- hexagonal molybdenum mononitride (MoN) (space group P63/mmc), (11-20) surface, 5.7 Å thick: PBE work function 4.0 eV [observed: MoN (phase not stated): work function 5.33 eV (capacitor top electrode material)]